{"formula": "LaYBi₂", "sg": "R-3m", "xc": "DFT-PBEsol", "Debye temperature from elastic constants [K]": 198.1}